Calculated properties

crystal, symmetry, functional, remark, calculated band gap E_g [eV]
Sn2TiS2Se4, P3m1, r2SCAN+rVV10, doubtful: the gap is so narrow that the bands may be crossed or inverted, 0.12